Relaxed structures from a DFT study of a neutral Sn atom on C's site in H-covered diamond(001)-2×1

They can include metastable forms and reference structures, such as a clean host or a free molecule. Learned potentials proposed many of the starting structures, and made any amorphous part.

A slab (C223H32Sn), relaxed in r2SCAN+rVV10 with the first 48 atoms held:
256
Lattice="10.0618 0 0 0 10.0618 0 0 0 25" pbc="T T F"
H 1.184 0 6
H 3.847 0 6
H 6.215 0 6
H 8.878 0 6
H 1.184 2.515 6
H 3.847 2.515 6
H 6.215 2.515 6
H 8.878 2.515 6
H 1.184 5.031 6
H 3.847 5.031 6
H 6.215 5.031 6
H 8.878 5.031 6
H 1.184 7.546 6
H 3.847 7.546 6
H 6.215 7.546 6
H 8.878 7.546 6
C 0.8 0 7.01
C 4.231 0 7.01
C 5.831 0 7.01
C 9.262 0 7.01
C 0.8 2.515 7.01
C 4.231 2.515 7.01
C 5.831 2.515 7.01
C 9.262 2.515 7.01
C 0.8 5.031 7.01
C 4.231 5.031 7.01
C 5.831 5.031 7.01
C 9.262 5.031 7.01
C 0.8 7.546 7.01
C 4.231 7.546 7.01
C 5.831 7.546 7.01
C 9.262 7.546 7.01
C 1.258 1.258 7.785
C 3.773 1.258 7.785
C 6.289 1.258 7.785
C 8.804 1.258 7.785
C 1.258 3.773 7.785
C 3.773 3.773 7.785
C 6.289 3.773 7.785
C 8.804 3.773 7.785
C 1.258 6.289 7.785
C 3.773 6.289 7.785
C 6.289 6.289 7.785
C 8.804 6.289 7.785
C 1.258 8.804 7.785
C 3.773 8.804 7.785
C 6.289 8.804 7.785
C 8.804 8.804 7.785
C 2.515 1.257 8.624
C 7.546 1.256 8.622
C 2.515 3.773 8.624
C 7.546 3.773 8.622
C 2.515 6.289 8.624
C 7.546 6.29 8.622
C 2.515 8.804 8.624
C 7.546 8.804 8.62
C 0 1.257 8.782
C 5.031 1.257 8.782
C 0 3.773 8.782
C 5.031 3.773 8.782
C 0 6.289 8.782
C 5.03 6.289 8.782
C 0.001 8.804 8.781
C 5.03 8.804 8.781
C 2.515 2.515 9.547
C 7.546 2.514 9.544
C 2.515 5.032 9.547
C 7.546 5.032 9.544
C 2.515 7.548 9.548
C 7.546 7.551 9.542
C 2.515 10.06 9.548
C 7.546 10.057 9.542
C 0 2.515 9.633
C 5.031 2.515 9.633
C 0 5.032 9.633
C 5.031 5.032 9.633
C 0 7.548 9.634
C 5.03 7.548 9.634
C 0 10.06 9.634
C 5.03 10.06 9.634
C 1.269 2.514 10.482
C 3.762 2.514 10.482
C 6.302 2.513 10.478
C 8.79 2.513 10.478
C 1.269 5.032 10.482
C 3.762 5.032 10.482
C 6.303 5.033 10.478
C 8.79 5.033 10.478
C 1.27 7.548 10.484
C 3.761 7.548 10.484
C 6.303 7.551 10.478
C 8.79 7.551 10.478
C 1.27 10.06 10.484
C 3.761 10.06 10.484
C 6.303 10.058 10.478
C 8.79 10.058 10.478
C 6.307 1.248 11.363
C 8.786 1.248 11.363
C 1.269 1.254 11.372
C 3.762 1.254 11.372
C 1.269 3.773 11.37
C 3.762 3.773 11.37
C 6.305 3.773 11.366
C 8.788 3.773 11.366
C 1.269 6.292 11.372
C 3.762 6.292 11.372
C 6.307 6.298 11.363
C 8.786 6.298 11.363
C 1.272 8.804 11.38
C 3.759 8.804 11.38
C 6.302 8.804 11.374
C 8.791 8.804 11.374
C 5.044 1.245 12.245
C 10.048 1.245 12.245
C 5.038 3.773 12.248
C 10.054 3.773 12.248
C 5.044 6.301 12.245
C 10.048 6.301 12.245
C 2.515 1.256 12.27
C 7.546 1.253 12.261
C 2.515 3.773 12.265
C 7.546 3.773 12.264
C 2.515 6.29 12.27
C 7.546 6.294 12.261
C 0.002 8.804 12.268
C 2.515 8.804 12.279
C 5.029 8.804 12.268
C 7.546 8.804 12.268
C 2.515 2.516 13.149
C 5.052 2.487 13.125
C 7.546 2.51 13.149
C 10.04 2.487 13.125
C 2.515 5.03 13.149
C 7.546 5.036 13.149
C 5.053 5.059 13.125
C 10.04 5.059 13.125
C -0.001 -0.001 13.162
C 2.515 0.003 13.168
C 5.032 -0.001 13.162
C 7.546 -0.001 13.153
C -0.001 7.547 13.162
C 2.515 7.544 13.168
C 5.032 7.547 13.162
C 7.546 7.547 13.153
C 6.301 -0.001 14.048
C 8.792 -0.001 14.048
C 1.222 2.498 14.007
C 3.809 2.498 14.007
C 6.31 2.509 14.043
C 8.783 2.509 14.043
C 1.222 5.049 14.007
C 3.809 5.049 14.007
C 6.31 5.038 14.043
C 8.783 5.038 14.043
C 6.301 7.547 14.048
C 8.791 7.547 14.048
C 1.273 0.001 14.066
C 3.758 0.001 14.066
C 1.273 7.545 14.066
C 3.758 7.545 14.066
C 1.041 3.773 14.771
C 3.99 3.773 14.771
C 6.304 1.257 14.94
C 8.789 1.257 14.94
C 6.339 3.773 14.948
C 8.754 3.773 14.948
C 6.304 6.289 14.94
C 8.789 6.289 14.94
C 6.301 8.804 14.935
C 8.792 8.804 14.935
C 1.262 1.258 14.965
C 3.768 1.258 14.966
C 1.262 6.288 14.966
C 3.768 6.288 14.966
C 1.271 8.804 14.96
C 3.76 8.804 14.96
C 5.038 1.255 15.798
C 10.055 1.255 15.798
C 5.094 3.773 15.778
C 9.998 3.773 15.778
C 5.038 6.291 15.798
C 10.055 6.291 15.798
C 5.036 8.804 15.789
C 10.056 8.804 15.789
C 7.546 1.256 15.877
C 7.546 3.773 15.875
C 7.546 6.29 15.877
C 2.515 8.804 15.926
C 7.546 8.804 15.867
C 2.516 1.202 15.971
Sn 2.515 3.774 15.994
C 2.516 6.344 15.971
C 5.045 7.549 16.647
C 10.048 7.549 16.647
C 5.045 10.059 16.647
C 10.048 10.059 16.646
C 5.04 2.503 16.666
C 10.053 2.503 16.665
C 5.04 5.044 16.666
C 10.053 5.043 16.665
C 7.546 2.516 16.803
C 7.546 5.031 16.803
C 7.546 7.554 16.792
C 7.546 10.054 16.792
C 2.515 7.584 16.854
C 2.515 10.024 16.854
C 2.516 2.245 17.152
C 2.516 5.302 17.152
C 6.225 2.51 17.631
C 8.868 2.51 17.631
C 6.225 5.037 17.631
C 8.868 5.037 17.631
C 6.233 7.555 17.613
C 8.86 7.555 17.613
C 6.233 10.054 17.613
C 8.86 10.054 17.613
C 1.129 7.558 17.668
C 3.902 7.558 17.668
C 1.129 10.05 17.668
C 3.902 10.05 17.668
C 1.125 2.452 17.768
C 3.906 2.452 17.768
C 1.125 5.094 17.768
C 3.906 5.094 17.768
C 5.924 1.235 18.448
C 9.169 1.235 18.448
C 5.924 6.311 18.448
C 9.169 6.311 18.448
C 5.891 8.804 18.432
C 9.201 8.804 18.432
C 0.696 1.214 18.528
C 4.335 1.214 18.528
C 0.758 3.773 18.529
C 4.273 3.773 18.529
C 5.891 3.773 18.454
C 9.202 3.773 18.454
C 0.696 6.332 18.528
C 4.335 6.332 18.528
C 0.761 8.804 18.461
C 4.27 8.804 18.461
H 6.412 1.227 19.428
H 8.681 1.227 19.427
H 6.358 3.773 19.444
H 8.735 3.773 19.444
H 6.412 6.32 19.428
H 8.681 6.32 19.427
H 6.341 8.804 19.43
H 8.752 8.804 19.43
H 1.098 1.177 19.547
H 3.933 1.177 19.547
H 1.097 6.369 19.547
H 3.934 6.369 19.547
H 1.174 8.804 19.475
H 3.856 8.804 19.475
H 1.134 3.773 19.558
H 3.897 3.773 19.558

A slab (C223H32Sn), relaxed in r2SCAN+rVV10 with the first 48 atoms held:
256
Lattice="10.0618 0 0 0 10.0618 0 0 0 25" pbc="T T F"
H 1.184 0 6
H 3.847 0 6
H 6.215 0 6
H 8.878 0 6
H 1.184 2.515 6
H 3.847 2.515 6
H 6.215 2.515 6
H 8.878 2.515 6
H 1.184 5.031 6
H 3.847 5.031 6
H 6.215 5.031 6
H 8.878 5.031 6
H 1.184 7.546 6
H 3.847 7.546 6
H 6.215 7.546 6
H 8.878 7.546 6
C 0.8 0 7.01
C 4.231 0 7.01
C 5.831 0 7.01
C 9.262 0 7.01
C 0.8 2.515 7.01
C 4.231 2.515 7.01
C 5.831 2.515 7.01
C 9.262 2.515 7.01
C 0.8 5.031 7.01
C 4.231 5.031 7.01
C 5.831 5.031 7.01
C 9.262 5.031 7.01
C 0.8 7.546 7.01
C 4.231 7.546 7.01
C 5.831 7.546 7.01
C 9.262 7.546 7.01
C 1.258 1.258 7.785
C 3.773 1.258 7.785
C 6.289 1.258 7.785
C 8.804 1.258 7.785
C 1.258 3.773 7.785
C 3.773 3.773 7.785
C 6.289 3.773 7.785
C 8.804 3.773 7.785
C 1.258 6.289 7.785
C 3.773 6.289 7.785
C 6.289 6.289 7.785
C 8.804 6.289 7.785
C 1.258 8.804 7.785
C 3.773 8.804 7.785
C 6.289 8.804 7.785
C 8.804 8.804 7.785
C 2.516 1.257 8.624
C 7.546 1.257 8.624
C 2.515 3.773 8.624
C 7.546 3.773 8.624
C 2.516 6.289 8.624
C 7.546 6.289 8.624
C 2.516 8.804 8.623
C 7.546 8.804 8.624
C 0 1.256 8.78
C 5.031 1.257 8.783
C 0 3.773 8.78
C 5.031 3.773 8.783
C 0 6.29 8.78
C 5.031 6.289 8.783
C 0 8.804 8.777
C 5.031 8.804 8.782
C 2.515 2.514 9.547
C 7.547 2.514 9.547
C 2.515 5.032 9.547
C 7.547 5.032 9.547
C 2.515 7.548 9.547
C 7.546 7.548 9.547
C 2.515 10.06 9.547
C 7.546 10.06 9.547
C 0 2.514 9.63
C 5.031 2.515 9.635
C 0 5.032 9.63
C 5.031 5.032 9.635
C 5.031 7.548 9.635
C 0 7.551 9.628
C 0 10.057 9.628
C 5.031 10.06 9.635
C 1.266 2.513 10.479
C 3.761 2.514 10.483
C 6.301 2.514 10.483
C 8.796 2.513 10.479
C 1.266 5.034 10.479
C 3.761 5.032 10.483
C 6.301 5.032 10.483
C 8.796 5.034 10.479
C 3.763 7.548 10.484
C 6.299 7.548 10.484
C 1.265 7.551 10.477
C 8.797 7.551 10.477
C 1.265 10.057 10.477
C 3.763 10.06 10.484
C 6.299 10.06 10.484
C 8.797 10.057 10.477
C 1.264 1.246 11.362
C 8.798 1.246 11.362
C 3.758 1.253 11.372
C 6.304 1.253 11.372
C 1.266 3.773 11.367
C 3.757 3.773 11.371
C 6.304 3.773 11.371
C 8.796 3.773 11.367
C 1.264 6.3 11.362
C 3.758 6.293 11.372
C 6.304 6.293 11.372
C 8.798 6.3 11.362
C 1.269 8.804 11.374
C 3.761 8.804 11.379
C 6.301 8.804 11.379
C 8.793 8.804 11.374
C 2.499 1.242 12.249
C 7.563 1.242 12.249
C 2.499 6.304 12.249
C 7.563 6.304 12.249
C 0 1.251 12.259
C 5.031 1.256 12.266
C 0 3.773 12.262
C 2.505 3.773 12.254
C 5.031 3.773 12.261
C 7.557 3.773 12.254
C 0 6.296 12.259
C 5.031 6.291 12.266
C 0 8.804 12.266
C 2.515 8.804 12.272
C 5.031 8.804 12.273
C 7.547 8.804 12.272
C 2.487 2.483 13.117
C 7.574 2.483 13.117
C 2.487 5.064 13.117
C 7.574 5.064 13.117
C 5.031 0.001 13.172
C 0 2.508 13.158
C 5.031 2.516 13.155
C 0 5.038 13.158
C 5.031 5.03 13.155
C 0 7.549 13.164
C 2.512 7.55 13.157
C 5.031 7.545 13.172
C 7.55 7.55 13.157
C 0 10.059 13.164
C 2.512 10.059 13.157
C 7.55 10.059 13.157
C 1.261 2.506 14.046
C 3.7 2.494 14.008
C 6.362 2.494 14.008
C 8.801 2.506 14.046
C 1.261 5.04 14.046
C 8.801 5.04 14.046
C 3.7 5.053 14.008
C 6.362 5.053 14.008
C 1.272 7.549 14.055
C 3.757 7.548 14.062
C 6.305 7.548 14.062
C 8.79 7.549 14.055
C 1.272 10.059 14.055
C 3.757 10.061 14.062
C 6.305 10.061 14.062
C 8.79 10.059 14.055
C 3.478 3.773 14.767
C 6.584 3.773 14.767
C 1.269 1.253 14.947
C 8.793 1.253 14.947
C 1.269 6.293 14.947
C 8.793 6.293 14.947
C 1.272 8.804 14.949
C 8.79 8.804 14.949
C 3.75 1.25 14.963
C 6.312 1.25 14.963
C 1.232 3.773 14.951
C 8.83 3.773 14.951
C 3.75 6.297 14.963
C 6.312 6.297 14.963
C 3.759 8.804 14.958
C 6.303 8.804 14.958
C 5.031 1.182 15.838
C 0 1.254 15.787
C 0 3.773 15.781
Sn 5.031 3.773 15.81
C 0 6.292 15.787
C 5.031 6.365 15.838
C 0 8.804 15.788
C 5.031 8.804 15.811
C 2.512 1.25 15.908
C 7.549 1.25 15.908
C 2.446 3.773 15.884
C 7.616 3.773 15.884
C 2.512 6.296 15.908
C 7.549 6.296 15.908
C 2.516 8.804 15.905
C 7.546 8.804 15.905
C 0 2.513 16.637
C 0 5.033 16.637
C 0 7.548 16.641
C 0 10.06 16.641
C 5.031 7.589 16.667
C 5.031 10.019 16.667
C 2.506 2.497 16.847
C 7.556 2.497 16.847
C 2.506 5.049 16.847
C 7.556 5.049 16.847
C 2.513 7.552 16.838
C 7.548 7.552 16.838
C 2.513 10.056 16.838
C 7.548 10.056 16.838
C 5.031 2.239 16.872
C 5.031 5.308 16.872
C 1.161 2.511 17.633
C 8.9 2.511 17.633
C 1.161 5.035 17.633
C 8.9 5.035 17.633
C 1.166 7.548 17.636
C 8.896 7.549 17.636
C 1.166 10.06 17.636
C 8.896 10.06 17.636
C 3.859 7.564 17.672
C 6.203 7.564 17.672
C 3.859 10.044 17.672
C 6.203 10.044 17.672
C 3.841 2.443 17.768
C 6.22 2.443 17.768
C 3.841 5.103 17.768
C 6.22 5.103 17.768
C 0.808 1.256 18.446
C 9.254 1.256 18.446
C 0.81 3.773 18.441
C 9.252 3.773 18.441
C 0.808 6.29 18.446
C 9.254 6.29 18.446
C 0.81 8.804 18.448
C 9.252 8.804 18.448
C 4.222 3.773 18.521
C 5.839 3.773 18.521
C 4.212 8.804 18.471
C 5.85 8.804 18.471
C 4.191 1.185 18.586
C 5.871 1.185 18.586
C 4.191 6.361 18.586
C 5.871 6.361 18.586
H 1.243 3.773 19.446
H 8.819 3.773 19.446
H 1.243 1.259 19.451
H 8.819 1.259 19.451
H 3.814 3.773 19.536
H 6.248 3.773 19.536
H 1.243 6.287 19.451
H 8.819 6.287 19.451
H 1.243 8.804 19.453
H 3.787 8.804 19.48
H 6.275 8.804 19.48
H 8.819 8.804 19.453
H 3.765 1.075 19.593
H 6.297 1.075 19.593
H 3.765 6.471 19.593
H 6.297 6.471 19.593

A slab (C223H32Sn), relaxed in r2SCAN+rVV10 with the first 48 atoms held:
256
Lattice="10.0618 0 0 0 10.0618 0 0 0 25" pbc="T T F"
H 1.184 0 6
H 3.847 0 6
H 6.215 0 6
H 8.878 0 6
H 1.184 2.515 6
H 3.847 2.515 6
H 6.215 2.515 6
H 8.878 2.515 6
H 1.184 5.031 6
H 3.847 5.031 6
H 6.215 5.031 6
H 8.878 5.031 6
H 1.184 7.546 6
H 3.847 7.546 6
H 6.215 7.546 6
H 8.878 7.546 6
C 0.8 0 7.01
C 4.231 0 7.01
C 5.831 0 7.01
C 9.262 0 7.01
C 0.8 2.515 7.01
C 4.231 2.515 7.01
C 5.831 2.515 7.01
C 9.262 2.515 7.01
C 0.8 5.031 7.01
C 4.231 5.031 7.01
C 5.831 5.031 7.01
C 9.262 5.031 7.01
C 0.8 7.546 7.01
C 4.231 7.546 7.01
C 5.831 7.546 7.01
C 9.262 7.546 7.01
C 1.258 1.258 7.785
C 3.773 1.258 7.785
C 6.289 1.258 7.785
C 8.804 1.258 7.785
C 1.258 3.773 7.785
C 3.773 3.773 7.785
C 6.289 3.773 7.785
C 8.804 3.773 7.785
C 1.258 6.289 7.785
C 3.773 6.289 7.785
C 6.289 6.289 7.785
C 8.804 6.289 7.785
C 1.258 8.804 7.785
C 3.773 8.804 7.785
C 6.289 8.804 7.785
C 8.804 8.804 7.785
C 2.515 1.257 8.624
C 7.548 1.256 8.622
C 2.515 3.774 8.624
C 7.548 3.775 8.622
C 2.516 6.29 8.626
C 7.549 6.292 8.621
C 2.516 8.803 8.626
C 7.549 8.801 8.621
C 5.032 1.257 8.783
C 10.057 1.255 8.78
C 5.032 3.774 8.783
C 10.057 3.776 8.78
C 5.03 6.29 8.784
C 10.056 6.292 8.779
C 5.03 8.803 8.784
C 10.056 8.8 8.779
C 2.512 2.515 9.546
C 7.55 2.515 9.544
C 2.512 5.035 9.547
C 7.552 5.042 9.54
C 2.513 10.057 9.547
C 7.552 10.051 9.54
C 5.034 2.515 9.634
C 10.057 2.515 9.63
C 5.034 5.035 9.635
C 10.054 5.042 9.626
C 2.515 7.546 9.555
C 5.03 7.546 9.641
C 7.547 7.546 9.551
C 10.059 7.546 9.637
C 5.034 10.058 9.635
C 10.054 10.051 9.626
C 1.258 2.515 10.472
C 3.761 2.515 10.482
C 6.312 2.515 10.472
C 8.793 2.515 10.487
C 1.252 5.047 10.468
C 3.762 5.033 10.487
C 6.318 5.046 10.468
C 8.793 5.038 10.484
C 1.266 7.546 10.491
C 3.761 7.546 10.495
C 6.301 7.546 10.491
C 8.792 7.546 10.491
C 1.252 10.046 10.468
C 6.318 10.047 10.468
C 3.762 10.059 10.487
C 8.793 10.055 10.484
C 1.243 1.224 11.34
C 6.331 1.226 11.341
C 1.243 3.807 11.34
C 6.331 3.805 11.341
C 3.76 1.258 11.369
C 8.792 1.25 11.377
C 3.76 3.773 11.369
C 8.792 3.781 11.377
C 1.266 6.292 11.382
C 3.76 6.288 11.389
C 6.306 6.292 11.381
C 8.791 6.291 11.384
C 1.266 8.8 11.382
C 3.76 8.805 11.389
C 6.306 8.801 11.381
C 8.791 8.801 11.384
C 2.458 1.235 12.224
C 5.09 1.236 12.218
C 2.458 3.796 12.224
C 5.09 3.795 12.218
C 7.559 1.249 12.272
C 10.05 1.248 12.268
C 7.559 3.782 12.272
C 10.05 3.783 12.268
C 2.512 6.291 12.284
C 5.034 6.29 12.279
C 7.548 6.291 12.281
C 10.06 6.292 12.277
C 2.512 8.802 12.284
C 5.034 8.803 12.279
C 7.548 8.801 12.281
C 10.06 8.801 12.277
C 2.248 2.515 12.971
C 5.297 2.515 12.981
C 7.59 2.515 13.17
C 10.019 2.515 13.18
C 2.504 5.04 13.177
C 5.042 5.038 13.182
C 7.551 5.035 13.169
C 10.058 5.036 13.176
C 0 7.546 13.179
C 2.514 7.546 13.177
C 5.034 7.546 13.181
C 7.548 7.546 13.171
C 2.504 10.053 13.177
C 5.042 10.055 13.182
C 7.551 10.057 13.169
C 10.058 10.057 13.176
C 1.201 2.515 14.044
C 6.373 2.515 14.041
Sn 3.763 2.516 14.08
C 8.792 2.515 14.064
C 1.266 5.038 14.074
C 6.308 5.038 14.071
C 8.79 5.035 14.069
C 3.755 5.103 14.107
C 1.271 7.546 14.075
C 3.761 7.546 14.082
C 6.306 7.546 14.071
C 8.791 7.546 14.07
C 3.755 9.99 14.107
C 1.266 10.055 14.074
C 6.308 10.055 14.071
C 8.79 10.058 14.069
C 1.263 1.244 14.97
C 6.308 1.246 14.964
C 8.791 1.254 14.963
C 1.263 3.787 14.97
C 6.308 3.785 14.964
C 8.791 3.777 14.963
C 1.269 6.294 14.973
C 3.762 6.333 14.974
C 6.306 6.293 14.968
C 8.791 6.29 14.965
C 1.269 8.799 14.973
C 3.762 8.76 14.974
C 6.307 8.799 14.968
C 8.791 8.803 14.965
C 3.747 0.987 15.179
C 3.747 4.044 15.179
C 10.06 1.253 15.81
C 10.06 3.778 15.81
C 5.043 6.301 15.825
C 10.059 6.291 15.811
C 5.043 8.792 15.825
C 10.059 8.802 15.811
C 5.056 1.2 15.874
C 7.546 1.254 15.913
C 5.056 3.831 15.875
C 7.546 3.777 15.913
C 2.508 6.303 15.939
C 7.548 6.291 15.913
C 2.508 8.79 15.939
C 7.548 8.802 15.913
C 2.497 1.194 15.993
C 2.497 3.837 15.994
C 0.001 2.515 16.661
C 5.036 2.515 16.688
C 10.059 5.037 16.669
C 5.072 5.061 16.719
C 5.042 7.546 16.682
C 10.055 7.546 16.666
C 5.072 10.031 16.719
C 10.059 10.056 16.669
C 7.546 2.515 16.838
C 7.55 5.036 16.848
C 7.546 7.546 16.842
C 7.55 10.057 16.848
C 2.518 2.515 16.882
C 2.485 5.062 16.914
C 2.507 7.546 16.869
C 2.485 10.031 16.914
C 8.889 2.515 17.646
C 8.88 7.546 17.65
C 1.161 2.515 17.67
C 3.871 2.515 17.685
C 6.209 2.515 17.668
C 1.147 5.05 17.693
C 3.873 5.045 17.7
C 8.887 5.034 17.651
C 6.225 5.051 17.698
C 1.149 7.546 17.675
C 3.871 7.546 17.679
C 6.211 7.546 17.671
C 1.147 10.043 17.693
C 3.873 10.048 17.7
C 6.225 10.042 17.698
C 8.887 10.059 17.651
C 0.792 1.255 18.482
C 4.235 1.254 18.496
C 5.861 1.255 18.488
C 9.234 1.258 18.462
C 0.792 3.776 18.482
C 4.235 3.777 18.496
C 5.861 3.776 18.488
C 9.234 3.773 18.462
C 0.776 6.297 18.492
C 4.235 6.298 18.503
C 5.868 6.303 18.503
C 9.223 6.292 18.467
C 0.776 8.796 18.492
C 4.235 8.795 18.503
C 5.868 8.79 18.503
C 9.223 8.8 18.467
H 1.21 1.263 19.493
H 3.813 1.26 19.507
H 6.291 1.27 19.495
H 8.791 1.261 19.463
H 1.21 3.768 19.494
H 3.813 3.77 19.507
H 6.291 3.761 19.495
H 8.792 3.77 19.463
H 1.196 6.305 19.503
H 3.807 6.311 19.511
H 6.294 6.329 19.511
H 8.773 6.292 19.465
H 1.196 8.788 19.503
H 3.807 8.781 19.511
H 6.294 8.764 19.511
H 8.773 8.8 19.465

A slab (C223H32Sn), relaxed in r2SCAN+rVV10 with the first 48 atoms held:
256
Lattice="10.0618 0 0 0 10.0618 0 0 0 25" pbc="T T F"
H 1.184 0 6
H 3.847 0 6
H 6.215 0 6
H 8.878 0 6
H 1.184 2.515 6
H 3.847 2.515 6
H 6.215 2.515 6
H 8.878 2.515 6
H 1.184 5.031 6
H 3.847 5.031 6
H 6.215 5.031 6
H 8.878 5.031 6
H 1.184 7.546 6
H 3.847 7.546 6
H 6.215 7.546 6
H 8.878 7.546 6
C 0.8 0 7.01
C 4.231 0 7.01
C 5.831 0 7.01
C 9.262 0 7.01
C 0.8 2.515 7.01
C 4.231 2.515 7.01
C 5.831 2.515 7.01
C 9.262 2.515 7.01
C 0.8 5.031 7.01
C 4.231 5.031 7.01
C 5.831 5.031 7.01
C 9.262 5.031 7.01
C 0.8 7.546 7.01
C 4.231 7.546 7.01
C 5.831 7.546 7.01
C 9.262 7.546 7.01
C 1.258 1.258 7.785
C 3.773 1.258 7.785
C 6.289 1.258 7.785
C 8.804 1.258 7.785
C 1.258 3.773 7.785
C 3.773 3.773 7.785
C 6.289 3.773 7.785
C 8.804 3.773 7.785
C 1.258 6.289 7.785
C 3.773 6.289 7.785
C 6.289 6.289 7.785
C 8.804 6.289 7.785
C 1.258 8.804 7.785
C 3.773 8.804 7.785
C 6.289 8.804 7.785
C 8.804 8.804 7.785
C 2.494 1.235 8.598
C 7.549 1.257 8.633
C 2.518 3.773 8.62
C 7.547 3.773 8.636
C 2.494 6.311 8.598
C 7.549 6.289 8.633
C 2.512 8.804 8.631
C 7.548 8.804 8.632
C 5.07 1.236 8.762
C -0.001 1.257 8.791
C 0.001 3.773 8.794
C 5.034 3.773 8.784
C -0.001 6.29 8.791
C 5.07 6.31 8.762
C -0.001 8.804 8.79
C 5.04 8.804 8.788
C 2.499 2.457 9.51
C 2.499 5.089 9.51
C 5.056 2.464 9.602
C 7.551 2.514 9.567
C 7.551 5.033 9.567
C 5.056 5.083 9.602
C -0.001 7.548 9.649
C 7.551 7.548 9.563
C 2.511 7.56 9.557
C 5.043 7.558 9.646
C 2.511 10.048 9.557
C -0.001 10.06 9.649
C 5.043 10.05 9.646
C 7.551 10.06 9.563
C 10.06 2.513 9.652
C 10.059 5.034 9.652
C 3.753 2.249 10.311
C 3.753 5.298 10.311
C 1.261 2.504 10.509
C 6.31 2.507 10.513
C 8.795 2.514 10.509
C 1.261 5.043 10.509
C 6.31 5.04 10.513
C 8.795 5.032 10.509
C 8.795 7.548 10.505
C 1.267 7.551 10.503
C 3.767 7.59 10.509
C 6.308 7.551 10.506
C 3.767 10.018 10.509
C 1.267 10.057 10.503
C 6.308 10.057 10.506
C 8.795 10.061 10.505
C 3.76 1.186 11.375
C 1.264 1.251 11.403
C 6.311 1.251 11.405
C 8.794 1.254 11.403
C 1.199 3.773 11.435
Sn 3.771 3.773 11.411
C 6.378 3.773 11.438
C 8.796 3.773 11.411
C 1.264 6.295 11.403
C 6.311 6.295 11.405
C 8.794 6.292 11.403
C 3.76 6.36 11.375
C 1.269 8.804 11.401
C 3.765 8.804 11.399
C 6.308 8.804 11.403
C 8.794 8.804 11.401
C 2.505 1.249 12.301
C 5.046 1.25 12.297
C 7.554 1.253 12.305
C 10.058 1.253 12.3
C 7.595 3.773 12.306
C 10.02 3.773 12.299
C 2.505 6.297 12.301
C 5.046 6.296 12.297
C 7.554 6.293 12.305
C 10.058 6.294 12.3
C 0 8.804 12.297
C 2.515 8.804 12.3
C 5.037 8.804 12.297
C 7.551 8.804 12.302
C 2.246 3.773 12.507
C 5.306 3.773 12.502
C 7.563 2.506 13.204
C 10.051 2.506 13.21
C 7.563 5.041 13.204
C 10.051 5.041 13.21
C -0.001 7.549 13.2
C 2.513 7.549 13.193
C 5.038 7.548 13.199
C 7.552 7.549 13.194
C -0.001 10.059 13.2
C 2.513 10.06 13.193
C 5.038 10.06 13.199
C 7.552 10.059 13.194
C 2.458 2.493 13.254
C 5.095 2.493 13.262
C 2.458 5.054 13.254
C 5.095 5.053 13.262
C 3.761 0.001 14.088
C 1.245 2.482 14.139
C 3.76 2.515 14.108
C 6.337 2.483 14.138
C 8.793 2.507 14.101
C 3.76 5.031 14.108
C 8.793 5.039 14.101
C 1.245 5.065 14.139
C 6.337 5.064 14.138
C 3.761 7.546 14.088
C 6.312 7.55 14.096
C 8.792 7.549 14.093
C 1.268 7.55 14.095
C 1.268 10.058 14.095
C 6.312 10.058 14.095
C 8.792 10.059 14.094
C 1.255 1.241 15.01
C 6.325 1.242 15.01
C 8.792 1.25 14.995
C 3.762 1.255 14.989
C 1.262 3.773 15.006
C 3.761 3.773 14.995
C 6.319 3.773 15.006
C 8.793 3.773 14.992
C 1.255 6.305 15.01
C 3.762 6.292 14.989
C 6.325 6.305 15.01
C 8.792 6.296 14.995
C 1.27 8.804 14.986
C 3.761 8.804 14.981
C 6.308 8.804 14.986
C 8.792 8.804 14.987
C 10.055 1.246 15.843
C 5.036 1.253 15.831
C 5.037 3.773 15.832
C 10.058 3.773 15.839
C 5.036 6.294 15.831
C 10.055 6.301 15.843
C 5.033 8.804 15.823
C 10.061 8.804 15.831
C 2.514 1.253 15.94
C 2.514 3.773 15.942
C 7.554 3.773 15.947
C 2.514 6.294 15.94
C 2.517 8.804 15.931
C 7.551 8.804 15.939
C 7.556 1.246 15.951
C 7.556 6.301 15.951
C 5.034 2.514 16.681
C 10.059 2.512 16.689
C 5.034 5.033 16.681
C 10.059 5.034 16.689
C 5.033 7.549 16.68
C 10.058 7.552 16.691
C 5.033 10.059 16.68
C 10.058 10.056 16.691
C 2.516 2.514 16.866
C 7.552 2.512 16.872
C 2.516 5.033 16.866
C 7.552 5.034 16.872
C 2.517 7.549 16.864
C 7.553 7.552 16.874
C 2.517 10.059 16.864
C 7.553 10.057 16.874
C 1.17 2.514 17.676
C 3.864 2.514 17.672
C 6.201 2.514 17.675
C 8.895 2.513 17.683
C 1.17 5.032 17.676
C 3.864 5.032 17.672
C 6.201 5.032 17.675
C 8.895 5.033 17.683
C 1.171 7.549 17.677
C 3.864 7.549 17.672
C 6.2 7.549 17.675
C 8.896 7.552 17.687
C 1.171 10.059 17.677
C 3.864 10.06 17.672
C 6.2 10.059 17.675
C 8.896 10.056 17.687
C 0.816 1.256 18.487
C 4.22 1.256 18.482
C 5.843 1.256 18.484
C 9.254 1.256 18.493
C 0.815 3.773 18.487
C 4.22 3.773 18.482
C 5.843 3.773 18.484
C 9.254 3.773 18.491
C 0.816 6.29 18.487
C 4.22 6.29 18.482
C 5.843 6.29 18.484
C 9.254 6.291 18.493
C 0.819 8.804 18.491
C 4.219 8.804 18.484
C 5.842 8.804 18.486
C 9.256 8.804 18.5
H 1.249 1.256 19.493
H 3.789 1.255 19.488
H 6.272 1.255 19.492
H 8.828 1.256 19.501
H 1.248 3.773 19.492
H 3.79 3.773 19.488
H 6.272 3.773 19.492
H 8.827 3.773 19.5
H 1.249 6.291 19.493
H 3.789 6.291 19.488
H 6.272 6.292 19.492
H 8.828 6.29 19.501
H 1.255 8.804 19.495
H 3.787 8.804 19.49
H 6.272 8.804 19.493
H 8.83 8.804 19.509
